Ru$_2$Al$_3$ (101) (I4/mmm) (6.0 Å film) was studied in DFT-PBEsol, where its density of states within about 0.2 eV of the Fermi level equals 0.594 states/eV per atom.

Within DFT-PBEsol, BaAuO$_2$ (R$\bar{3}$m) is found to have a density of states within about 0.2 eV of the Fermi level of 1.433 states/eV per atom and a mean Fermi velocity of 1.629 10⁵ m/s.